Relaxed structures from a DFT study of Cd on Si's site at the 90° Shockley partial in Si (Fd-3m)

They can include metastable forms and reference structures, such as a clean host or a free molecule. Learned potentials proposed many of the starting structures, and made any amorphous part.

The defect in the dipole's cell (CdSi575, charge +2), relaxed in r2SCAN:
576
Lattice="18.8602 -18.9094 0.0129 21.0645 18.9094 -0.0214 0 0 15.3992" pbc="T T T"
Si 19.631 -16.154 0.033
Si 21.824 -15.361 0.027
Si 15.067 -12.98 0.024
Si 21.723 -13.006 0.016
Si 17.292 -12.197 0.022
Si 23.911 -12.191 0.01
Si 10.553 -9.844 0.021
Si 17.258 -9.829 0.014
Si 19.484 -9.054 0.008
Si 19.514 -6.69 0.004
Si 8.258 -5.88 0.015
Si 15.071 -5.886 0.004
Si 34.726 -3.557 0.042
Si 8.181 -3.508 0.004
Si 15.171 -3.52 0.001
Si 30.431 -3.011 0.032
Si 3.669 -2.76 0.031
Si 17.446 -2.75 -0.003
Si 17.757 -0.401 0.006
Si 7.341 2.785 0.005
Si 20.279 2.752 -0.002
Si 33.999 2.755 0.034
Si 13.754 2.894 0.011
Si 22.532 3.541 -0.004
Si 15.963 3.606 0
Si 36.224 3.561 0.018
Si 29.391 5.818 0.033
Si 16.022 5.944 0.004
Si 22.631 5.903 -0.001
Si 18.232 6.716 -0.001
Si 24.876 6.674 0.001
Si 31.624 6.67 0.01
Si 24.899 9.044 0.003
Si 18.245 9.066 0.007
Si 13.842 9.828 0.016
Si 27.133 9.828 0.017
Si 20.455 9.852 0
Si 13.799 12.169 0.043
Si 20.412 12.212 0.006
Si 27.103 12.205 0.007
Si 15.98 12.994 0.018
Si 22.625 12.994 0.003
Si 22.52 15.355 0.008
Si 18.049 16.154 0.024
Si 3.336 -0.402 0.094
Si 36.554 -0.4 0.067
Si 1.069 0.393 0.052
Si 7.628 0.423 0.08
Si 34.271 0.385 0.088
Si 29.413 3.406 0.055
Cd 29.967 -0.532 0.296
Si 13.357 0.612 0.258
Si 11.141 0.613 1.253
Si 11.719 -3.42 1.808
Si 27.744 -0.619 1.802
Si 23.365 0.385 1.839
Si 10.583 2.863 1.759
Si 18.415 -12.986 1.947
Si 25.019 -12.97 1.923
Si 20.624 -12.207 1.94
Si 20.584 -9.851 1.933
Si 13.91 -9.819 1.937
Si 27.178 -9.834 1.9
Si 22.791 -9.066 1.93
Si 29.401 -9.114 1.921
Si 9.434 -9.03 1.949
Si 16.146 -9.038 1.942
Si 29.379 -6.795 1.918
Si 16.173 -6.665 1.94
Si 22.81 -6.719 1.923
Si 9.434 -6.628 1.935
Si 25.023 -5.964 1.91
Si 18.419 -5.897 1.932
Si 11.687 -5.817 1.872
Si 25.098 -3.622 1.905
Si 18.526 -3.533 1.932
Si 27.318 -2.918 1.905
Si 14.057 -2.696 1.905
Si 20.779 -2.749 1.917
Si 21.08 -0.398 1.9
Si 37.684 0.414 1.945
Si 23.654 2.737 1.902
Si 4.072 2.755 1.943
Si 16.979 2.759 1.929
Si 19.206 3.549 1.923
Si 25.953 3.481 1.893
Si 6.228 3.598 1.909
Si 12.719 3.726 1.915
Si 19.306 5.907 1.923
Si 26.009 5.862 1.911
Si 32.768 5.899 1.941
Si 12.738 6.034 1.924
Si 14.952 6.74 1.927
Si 21.531 6.697 1.921
Si 8.342 6.753 1.861
Si 28.275 9.031 1.939
Si 14.948 9.072 1.936
Si 21.558 9.06 1.926
Si 23.784 9.844 1.925
Si 17.146 9.86 1.927
Si 17.096 12.211 1.932
Si 23.752 12.211 1.929
Si 19.295 12.997 1.93
Si 25.976 13.007 1.932
Si 19.181 15.352 1.931
Si 21.377 16.144 1.93
Si 21.058 18.504 1.941
Si 16.314 -16.133 1.962
Si 18.522 -15.345 1.957
Si 13.934 -12.199 1.952
Si 31.557 -5.978 1.987
Si 31.474 -3.631 2.017
Si 4.825 -3.536 1.958
Si 33.618 -2.769 1.975
Si 7.051 -2.708 1.961
Si 14.537 -0.369 2.005
Si 33.105 -0.441 2.016
Si 4.469 0.408 2.013
Si 16.757 0.403 1.952
Si 30.59 2.705 2.048
Si 32.84 3.523 1.966
Si 28.268 6.629 1.957
Si 6.784 -0.344 2.113
Si 30.766 0.395 2.563
Si 11.236 -0.341 3.463
Si 26.682 0.342 3.679
Si 9.473 3.673 3.696
Si 26.087 -9.083 3.834
Si 26.086 -6.756 3.841
Si 12.793 -6.617 3.829
Si 28.304 -6.059 3.848
Si 21.746 -5.905 3.847
Si 28.318 -3.753 3.847
Si 21.855 -3.546 3.838
Si 24.088 -2.768 3.824
Si 10.656 -2.646 3.755
Si 24.407 -0.421 3.759
Si 34.355 0.407 3.832
Si 27.059 2.687 3.831
Si 13.694 2.783 3.822
Si 20.292 2.752 3.841
Si 22.546 3.538 3.825
Si 15.91 3.555 3.848
Si 15.999 5.909 3.85
Si 22.642 5.904 3.837
Si 9.451 5.997 3.763
Si 18.213 6.694 3.845
Si 24.89 6.678 3.832
Si 11.646 6.762 3.847
Si 18.235 9.049 3.847
Si 24.916 9.057 3.843
Si 20.445 9.841 3.85
Si 19.641 -16.145 3.884
Si 21.832 -15.348 3.879
Si 15.081 -12.976 3.876
Si 21.729 -12.995 3.867
Si 17.302 -12.195 3.873
Si 23.925 -12.203 3.858
Si 23.884 -9.86 3.852
Si 10.551 -9.846 3.875
Si 17.267 -9.83 3.864
Si 19.491 -9.053 3.858
Si 12.781 -9.014 3.855
Si 19.521 -6.691 3.853
Si 15.055 -5.86 3.863
Si 8.319 -5.799 3.869
Si 34.758 -3.569 3.875
Si 15.13 -3.484 3.866
Si 8.305 -3.385 3.86
Si 3.645 -2.767 3.873
Si 17.425 -2.737 3.857
Si 3.32 -0.408 3.883
Si 17.739 -0.388 3.91
Si 36.619 -0.399 3.853
Si 1.085 0.403 3.867
Si 13.436 0.426 3.898
Si 20.015 0.399 3.851
Si 34.03 2.766 3.88
Si 7.296 2.886 3.859
Si 36.247 3.569 3.871
Si 29.382 5.819 3.905
Si 31.622 6.666 3.871
Si 11.636 9.082 3.851
Si 13.848 9.828 3.861
Si 27.154 9.861 3.854
Si 13.816 12.161 3.878
Si 20.404 12.201 3.852
Si 27.145 12.254 3.851
Si 15.995 12.986 3.858
Si 22.615 12.985 3.851
Si 22.504 15.344 3.852
Si 18.076 16.152 3.854
Si 30.445 -2.869 4.005
Si 29.39 3.408 3.959
Si 7.698 0.596 4.128
Si 30.005 -0.615 4.601
Si 9.904 0.6 5.126
Si 27.75 -0.603 5.505
Si 10.45 2.843 5.629
Si 11.707 -3.427 5.741
Si 27.311 -2.887 5.747
Si 23.363 0.393 5.708
Si 25.914 3.508 5.741
Si 12.665 3.577 5.75
Si 8.358 6.737 5.712
Si 16.315 -16.139 5.819
Si 18.522 -15.348 5.813
Si 18.417 -12.988 5.801
Si 25.021 -12.953 5.796
Si 13.946 -12.19 5.799
Si 20.626 -12.204 5.794
Si 13.916 -9.814 5.779
Si 20.588 -9.847 5.786
Si 27.193 -9.84 5.754
Si 22.796 -9.06 5.776
Si 29.4 -9.078 5.786
Si 9.429 -9.033 5.797
Si 16.151 -9.037 5.786
Si 29.397 -6.757 5.792
Si 16.179 -6.669 5.778
Si 22.817 -6.711 5.773
Si 9.43 -6.635 5.792
Si 31.598 -5.999 5.829
Si 18.423 -5.899 5.775
Si 25.029 -5.942 5.763
Si 11.678 -5.822 5.767
Si 4.808 -3.551 5.789
Si 25.098 -3.603 5.759
Si 18.535 -3.539 5.769
Si 33.699 -2.779 5.811
Si 7.021 -2.708 5.777
Si 14.018 -2.691 5.813
Si 20.786 -2.747 5.761
Si 21.105 -0.4 5.753
Si 33.464 -0.408 5.809
Si 4.308 0.403 5.837
Si 16.601 0.409 5.833
Si 37.721 0.411 5.773
Si 23.634 2.746 5.752
Si 4.076 2.768 5.792
Si 16.968 2.753 5.773
Si 19.203 3.542 5.762
Si 32.873 3.533 5.82
Si 6.238 3.621 5.803
Si 12.709 5.922 5.756
Si 19.304 5.904 5.768
Si 25.992 5.881 5.76
Si 32.79 5.905 5.794
Si 14.919 6.697 5.772
Si 21.533 6.688 5.763
Si 28.243 6.662 5.797
Si 14.934 9.041 5.781
Si 21.557 9.051 5.77
Si 28.263 9.051 5.783
Si 17.14 9.829 5.771
Si 23.783 9.831 5.769
Si 17.104 12.177 5.769
Si 23.746 12.199 5.772
Si 19.297 12.989 5.778
Si 25.967 12.995 5.773
Si 19.193 15.348 5.778
Si 21.389 16.145 5.78
Si 21.111 18.512 5.782
Si 31.572 -3.674 5.874
Si 6.519 -0.376 5.891
Si 14.277 -0.332 5.941
Si 30.659 2.679 5.901
Si 31.288 0.379 6.248
Si 9.807 -0.375 7.315
Si 26.769 0.34 7.496
Si 10.404 -2.681 7.6
Si 24.457 -0.411 7.606
Si 27.038 2.697 7.649
Si 9.467 3.665 7.587
Si 9.443 5.987 7.638
Si 19.645 -16.147 7.738
Si 21.835 -15.35 7.73
Si 15.073 -12.984 7.729
Si 21.738 -12.991 7.718
Si 17.295 -12.195 7.725
Si 23.925 -12.167 7.712
Si 10.548 -9.849 7.724
Si 17.261 -9.828 7.715
Si 23.897 -9.824 7.703
Si 12.784 -9.04 7.704
Si 19.486 -9.049 7.709
Si 26.105 -9.046 7.676
Si 12.812 -6.656 7.677
Si 19.516 -6.686 7.705
Si 26.124 -6.706 7.686
Si 8.253 -5.878 7.715
Si 15.067 -5.888 7.704
Si 21.743 -5.901 7.696
Si 28.336 -5.94 7.704
Si 28.385 -3.594 7.708
Si 34.799 -3.628 7.706
Si 8.177 -3.507 7.705
Si 15.169 -3.521 7.699
Si 21.852 -3.54 7.691
Si 3.669 -2.762 7.731
Si 24.086 -2.753 7.677
Si 17.443 -2.749 7.693
Si 17.762 -0.4 7.695
Si 36.731 -0.405 7.72
Si 20.008 0.4 7.664
Si 34.527 0.38 7.709
Si 34.023 2.718 7.747
Si 7.339 2.783 7.705
Si 20.28 2.753 7.689
Si 13.757 2.89 7.709
Si 29.341 3.447 7.736
Si 22.532 3.538 7.68
Si 15.966 3.605 7.696
Si 36.233 3.56 7.73
Si 29.367 5.842 7.716
Si 16.025 5.943 7.697
Si 22.63 5.9 7.691
Si 11.649 6.728 7.675
Si 18.234 6.715 7.695
Si 24.875 6.669 7.691
Si 31.611 6.661 7.711
Si 11.645 9.049 7.68
Si 24.896 9.04 7.698
Si 18.247 9.066 7.7
Si 13.85 9.817 7.711
Si 20.458 9.848 7.698
Si 27.128 9.832 7.709
Si 13.825 12.15 7.739
Si 20.415 12.206 7.703
Si 27.098 12.208 7.703
Si 16.016 12.944 7.697
Si 22.626 12.991 7.702
Si 22.52 15.351 7.707
Si 18.098 16.137 7.711
Si 30.596 -2.854 7.835
Si 3.344 -0.402 7.801
Si 1.085 0.398 7.765
Si 7.621 0.422 7.782
Si 13.359 0.61 7.957
Si 31.159 -0.621 8.386
Si 11.143 0.61 8.951
Si 11.719 -3.419 9.507
Si 33.331 -0.604 9.454
Si 27.587 -0.436 9.528
Si 23.325 0.391 9.535
Si 10.585 2.859 9.457
Si 18.42 -12.985 9.647
Si 25.022 -12.969 9.622
Si 13.895 -12.245 9.648
Si 20.629 -12.199 9.64
Si 13.89 -9.852 9.635
Si 20.593 -9.841 9.631
Si 27.183 -9.833 9.596
Si 16.129 -9.056 9.64
Si 29.403 -9.112 9.611
Si 9.429 -9.029 9.647
Si 22.801 -9.047 9.627
Si 29.395 -6.793 9.611
Si 16.163 -6.679 9.638
Si 22.826 -6.696 9.619
Si 9.432 -6.627 9.634
Si 18.408 -5.903 9.629
Si 25.04 -5.918 9.607
Si 11.684 -5.816 9.572
Si 25.129 -3.566 9.603
Si 18.516 -3.537 9.628
Si 27.342 -2.795 9.623
Si 14.058 -2.695 9.604
Si 20.765 -2.749 9.611
Si 21.056 -0.396 9.593
Si 16.768 0.404 9.649
Si 23.632 2.741 9.602
Si 4.074 2.755 9.646
Si 16.984 2.761 9.627
Si 32.732 3.396 9.65
Si 19.212 3.549 9.623
Si 25.921 3.491 9.597
Si 6.228 3.599 9.609
Si 12.722 3.72 9.613
Si 32.72 5.813 9.632
Si 19.307 5.909 9.625
Si 25.995 5.869 9.612
Si 12.743 6.026 9.62
Si 28.25 6.648 9.648
Si 14.958 6.73 9.624
Si 21.534 6.693 9.622
Si 8.343 6.754 9.557
Si 28.265 9.043 9.634
Si 14.958 9.058 9.631
Si 21.557 9.057 9.628
Si 17.154 9.849 9.629
Si 23.784 9.838 9.627
Si 17.11 12.196 9.637
Si 23.749 12.207 9.632
Si 19.304 12.988 9.632
Si 25.973 13.004 9.634
Si 19.194 15.341 9.639
Si 21.385 16.141 9.635
Si 16.324 -16.14 9.666
Si 18.527 -15.344 9.66
Si 31.589 -6.032 9.698
Si 4.82 -3.539 9.661
Si 33.741 -2.899 9.652
Si 7.047 -2.709 9.664
Si 14.545 -0.369 9.703
Si 4.462 0.407 9.726
Si 37.706 0.408 9.672
Si 30.382 2.656 9.716
Si 21.073 18.501 9.66
Si 31.572 -3.711 9.753
Si 6.778 -0.346 9.819
Si 29.767 0.352 9.941
Si 11.241 -0.341 11.161
Si 26.509 0.365 11.433
Si 9.474 3.669 11.393
Si 23.881 -9.862 11.547
Si 26.083 -9.087 11.525
Si 12.775 -9.021 11.55
Si 26.079 -6.759 11.528
Si 19.512 -6.699 11.548
Si 12.791 -6.622 11.526
Si 28.295 -6.062 11.525
Si 21.734 -5.909 11.541
Si 28.314 -3.755 11.521
Si 21.836 -3.552 11.531
Si 24.058 -2.766 11.518
Si 10.657 -2.646 11.455
Si 24.296 -0.41 11.493
Si 36.542 -0.413 11.537
Si 34.235 0.342 11.475
Si 13.697 2.782 11.522
Si 20.292 2.752 11.548
Si 22.547 3.536 11.539
Si 15.915 3.554 11.549
Si 22.642 5.902 11.544
Si 9.451 5.992 11.457
Si 24.89 6.675 11.544
Si 11.647 6.753 11.54
Si 11.639 9.07 11.539
Si 24.915 9.055 11.549
Si 19.638 -16.149 11.588
Si 21.83 -15.351 11.58
Si 15.061 -13.002 11.568
Si 21.727 -12.998 11.565
Si 17.285 -12.21 11.567
Si 23.923 -12.206 11.554
Si 10.546 -9.856 11.566
Si 17.257 -9.843 11.56
Si 19.481 -9.061 11.554
Si 15.052 -5.863 11.561
Si 8.319 -5.799 11.569
Si 34.787 -3.606 11.612
Si 15.129 -3.486 11.565
Si 8.306 -3.386 11.559
Si 3.641 -2.77 11.58
Si 17.423 -2.737 11.557
Si 3.307 -0.411 11.599
Si 17.741 -0.388 11.614
Si 1.063 0.397 11.598
Si 13.442 0.425 11.597
Si 20.017 0.398 11.561
Si 26.992 2.696 11.556
Si 33.983 2.714 11.551
Si 7.298 2.883 11.558
Si 29.311 3.46 11.644
Si 36.208 3.54 11.553
Si 29.353 5.848 11.6
Si 16.002 5.908 11.553
Si 18.215 6.696 11.551
Si 31.607 6.651 11.559
Si 18.234 9.053 11.558
Si 13.858 9.794 11.562
Si 20.445 9.841 11.555
Si 27.153 9.858 11.56
Si 13.836 12.115 11.585
Si 20.401 12.201 11.563
Si 27.144 12.251 11.553
Si 16.007 12.958 11.572
Si 22.612 12.984 11.558
Si 22.499 15.343 11.563
Si 18.085 16.149 11.563
Si 30.447 -2.887 11.66
Si 7.701 0.594 11.828
Si 29.883 -0.627 12.086
Si 9.909 0.601 12.824
Si 27.701 -0.662 13.146
Si 10.452 2.845 13.327
Si 27.183 -9.852 13.444
Si 25.06 -3.633 13.439
Si 11.71 -3.428 13.439
Si 27.266 -2.942 13.423
Si 12.666 3.579 13.449
Si 8.355 6.727 13.405
Si 16.285 -16.15 13.508
Si 18.501 -15.362 13.507
Si 18.403 -12.999 13.496
Si 25.017 -12.959 13.492
Si 13.941 -12.192 13.49
Si 20.614 -12.217 13.49
Si 20.575 -9.859 13.482
Si 13.913 -9.816 13.474
Si 22.784 -9.076 13.47
Si 29.396 -9.101 13.47
Si 9.43 -9.037 13.493
Si 16.148 -9.041 13.482
Si 29.38 -6.784 13.466
Si 16.178 -6.672 13.475
Si 22.797 -6.728 13.465
Si 9.432 -6.637 13.489
Si 25.006 -5.97 13.45
Si 31.586 -6.037 13.505
Si 18.421 -5.903 13.474
Si 11.68 -5.824 13.464
Si 31.529 -3.717 13.537
Si 4.81 -3.553 13.491
Si 18.532 -3.542 13.47
Si 20.781 -2.752 13.464
Si 33.645 -2.785 13.506
Si 7.022 -2.71 13.477
Si 14.02 -2.691 13.514
Si 21.089 -0.403 13.483
Si 33.329 -0.422 13.5
Si 4.313 0.402 13.538
Si 16.603 0.41 13.538
Si 23.337 0.396 13.458
Si 37.598 0.388 13.499
Si 23.632 2.748 13.476
Si 30.628 2.722 13.521
Si 4.075 2.765 13.491
Si 16.969 2.754 13.478
Si 19.204 3.541 13.469
Si 25.914 3.508 13.484
Si 32.857 3.536 13.491
Si 6.237 3.617 13.501
Si 12.708 5.925 13.456
Si 19.305 5.904 13.473
Si 25.993 5.881 13.48
Si 32.783 5.907 13.482
Si 14.921 6.694 13.478
Si 21.533 6.688 13.469
Si 28.246 6.657 13.518
Si 14.934 9.037 13.494
Si 28.264 9.047 13.493
Si 21.558 9.051 13.475
Si 17.136 9.837 13.486
Si 23.784 9.832 13.474
Si 17.093 12.19 13.501
Si 23.747 12.199 13.476
Si 19.287 12.998 13.488
Si 25.969 12.992 13.477
Si 19.176 15.359 13.499
Si 21.375 16.147 13.492
Si 21.034 18.507 13.499
Si 6.523 -0.377 13.592
Si 14.278 -0.331 13.642
Si 31.154 0.421 13.683
Si 9.812 -0.374 15.012
Si 26.855 0.291 15.204
Si 10.408 -2.681 15.299
Si 24.494 -0.44 15.324
Si 9.469 3.668 15.286
Si 9.441 5.991 15.337
Si 23.869 -9.856 15.401
Si 26.076 -9.1 15.372
Si 12.789 -9.036 15.401
Si 26.063 -6.777 15.376
Si 12.815 -6.653 15.376
Si 28.272 -6.071 15.387
Si 21.742 -5.911 15.396
Si 28.277 -3.767 15.366
Si 21.848 -3.549 15.391
Si 24.087 -2.777 15.375
Si 20.001 0.4 15.385
Si 27.094 2.664 15.367
Si 11.648 6.732 15.375
Si 11.637 9.056 15.38
